According to r2SCAN+rVV10, HgWSe2 (P-6m2) has a crystallographic density D_x of 9.99 g cm⁻³ and an E_coh of 4.07 eV atom⁻¹.
At the r2SCAN level, orthorhombic Ca3As2F4 (Pmm2) shows an E_f of -3.08 eV atom⁻¹.
At the r2SCAN+rVV10 level, orthorhombic K2NaSbSeS3 (Cmc2_1) shows an E_f of -1.02 eV atom⁻¹.
At the r2SCAN level, cubic Cs2Zn3Sn2 (110) (I2_13) (remark: may be polar) shows a γ_surf of 0.32 J/m^2.
According to r2SCAN, triclinic Li3Sc7Ge4Mo12S42 (P1) has an E_f of -1.21 eV atom⁻¹.
According to r2SCAN, LiPd2Cu2 (Amm2) has a mean atomic volume of 12.8 Å³ per atom.
According to r2SCAN, triclinic Li4Ta2O7 (P-1) has an E_f of -2.77 eV atom⁻¹.
At the HSE06 level, orthorhombic Cs2LiPO4 (Cmc2_1) shows a calculated minimum vertical gap between the valence and conduction bands of 6.29 eV.